We ran r²SCAN+rVV10 on the etch step *InF + HF(g) → *InF-F + H (on 1 O) (HF splitting its H-F bond; once the site has reacted with 1 HF) on adsorbate-free amorphous InGaZnO4 (at a site with one In that starts bonded to O at 1.98, O at 2.07, O at 2.15, O at 2.56 and F at 2.09 Å, 1.16 nm² cell) (remark: one patch of a glass that a learned potential made) and found that its newly formed In–F bond distance in the product state is 1.96 Å.
When SiMe2(NMe2)2 adsorbed on α-cristobalite SiO2(101) with 4.9 single silanols per nm² (molecularly adsorbed at 0.61 per nm²) is calculated with rev-vdW-DF2//r²SCAN+rVV10 (remark: the same calculation in r2SCAN+rVV10 missed its lab check), the adsorption energy, defined as E(adsorbate/surface) − E(surface) − E(free adsorbate) is -0.96 eV.